Computed values

Within r2SCAN+rVV10, the (110) surface of C (Fd-3m) (6.3 Å film, hydrogen-capped) (remark: doubtful: it includes the strain energy of another functional's geometry) is found to have a surface energy γ relative to the bulk crystal and gas-phase H2 of -0.581 J m-2.